DFT results

* orthorhombic silver gallium selenide in Pmn2_1: HSE (remark: doubtful: it includes the strain energy of another functional's geometry) energy relative to the I-42d phase 93.26 meV atom⁻¹
* SnPb3STe3 in Pmm2: N12 (remark: doubtful: the gap is so narrow that the bands may be inverted) electron band mass 0.65 m₀